{"formula": "ordered SnTe0.5Se0.5", "sg": "#26", "xc": "rVV10", "ΔEf [eV atom⁻¹]": -0.36}
{"formula": "Ga7P4As2Sb", "sg": "#8", "xc": "DFT (PBEsol)", "ΔEf [eV atom⁻¹]": -0.31}
{"formula": "nickel(II) chromite (NiCr2O4)", "sg": "#227", "xc": "DFT-LDA", "remark": "doubtful: it includes the strain energy of another functional's geometry", "ΔEf [eV atom⁻¹]": -1.90, "experiment": "formation enthalpy = -1375.7 kJ/mol (cubic, 298 K)"}
{"formula": "CaPbTi2O6", "sg": "#107", "xc": "DFT (PBE)", "ΔEf [eV atom⁻¹]": -2.70}
{"formula": "MoSiC2", "sg": "#156", "case": "P3m1 order with 38% unlike pairs", "xc": "revPBE", "remark": "doubtful: it includes the strain energy of another functional's geometry", "ΔEf [eV atom⁻¹]": 0.20}
{"formula": "silver(I) telluride (Ag2Te)", "sg": "#139", "xc": "MACE-MPA-0 (machine-learned potential)", "ΔEf [eV atom⁻¹]": -0.05, "experiment": "Ag2Te (orthorhombic): formation enthalpy = -36 kJ/mol (298 K)"}
{"formula": "InGaPAs", "sg": "P3m1", "xc": "DFT-LDA", "ΔEf [eV atom⁻¹]": -0.26}
{"formula": "ZnMnSSe", "sg": "#160", "xc": "AM05", "remark": "not the ground state", "ΔEf [eV atom⁻¹]": -0.40}
{"formula": "antimony tritelluride (Sb2Te3)", "sg": "#62", "xc": "r2SCAN+D3(BJ)", "remark": "doubtful: it includes the strain energy of another functional's geometry", "ΔEf [eV atom⁻¹]": -0.09, "experiment": "Sb2Te3 (rhombohedral, R-3m): formation enthalpy = -56.5 kJ/mol (298 K)"}
{"formula": "alpha-NaS", "sg": "P-62m", "xc": "WC", "ΔEf [eV atom⁻¹]": -0.94, "experiment": "formation enthalpy = -94.9 kcal/mol for Na2S2 (298 K)"}
{"formula": "Ho2EuWB7", "sg": "#63", "xc": "PBE+U", "ΔEf [eV atom⁻¹]": -0.42}
{"formula": "MgInCH", "sg": "P4/mmm", "xc": "DFT (PBE)", "ΔEf [eV atom⁻¹]": 0.54}